First-principles data

TiPdPb (space group Fmm2) by G0W0 with spin-orbit coupling -> calculated bandgap energy 0.25 eV
GaSbO4 (space group Cmmm), temperature: 300 by HSE06 hybrid DFT -> κ_L,c (300 K, BTE, HSE06) 44.73 W/m-K
Ca₂C₁₂As (space group P3̄m1) by r2SCAN meta-GGA -> cell volume per atom 12.0 Å³ per atom
Ca₄MgS₅ (space group I4/m), wavelength: 248, thickness: 2000, diameter: 50, bias: 3, gap: HSE06, bands: semilocal by HSE06, without spin-orbit coupling -> calculated photodiode E_g 3.56 eV
Zn₃WN₄ (space group P4̄3m) by r2SCAN meta-GGA -> formation enthalpy -0.39 eV per atom
AuSi (space group Pmma) by r2SCAN meta-GGA -> modulus of rigidity 33 GPa, Young's modulus (Y) 90 GPa
Ga₂OF₄ (space group P2₁/c), temperature: 300 by Boltzmann equation in PET-MAD, on a structure that the potential relaxed and DFT didn't -> mean lattice thermal conductivity κ_L at 300 K (BTE, machine learning potential) 4.59 W/m-K, lattice contribution to the thermal conductivity at 300 K, maximum over all directions (Boltzmann transport, machine-learnt potential) 5.47 W/m-K, Boltzmann-transport lattice thermal conductivity κ_l along the poorest-conducting direction at 300 K from a machine-learned force field 3.34 W/m-K, lattice thermal conductivity anisotropy ratio κ_max/κ_min at 300 K (BTE, machine-learned potential) 1.64, isotopically pure mean κ_L at 300 K (MLIP, BTE) 4.60 W/m-K, average phonon linewidth-to-frequency ratio at 300 K from the Boltzmann transport equation with a machine-learned interatomic potential 2.30 %
Zr₃Al (space group Pm3̄n), spin-orbit: if heavy by linear response in r2SCAN -> r2SCAN electron-phonon coupling constant λ including any spin-orbit correction 0.73
AuInGeTe₄ (space group I4̄) by r2SCAN meta-GGA -> cell volume per atom 32.6 Å³ per atom
K₂CuVSe₂S₂ (space group C2/c) by r2SCAN meta-GGA -> formation enthalpy -1.13 eV per atom
MgO by r2SCAN meta-GGA -> bulk modulus K 167 GPa [measured: bulk modulus = 163 GPa (periclase)]
CaZn₂Sb₂ (space group P3̄m1) by r2SCAN+rVV10 -> formation enthalpy -0.55 eV per atom
MgGa₂GeN₄ (space group Cmc2₁) by DD-r2SCANH with spin-orbit coupling -> calculated bandgap energy 3.93 eV
TmAgTe₂ (space group P3̄m1) by HSE06 hybrid DFT (remark: 4f levels left out) -> calculated bandgap energy 1.18 eV
CsWOF₆ (space group Cm), (112) facet by r2SCAN+rVV10 -> surface energy 0.20 J/m2
Ca₂ReO₄(AsO₄) (space group C2) by r2SCAN meta-GGA -> cell volume per atom 12.4 Å³ per atom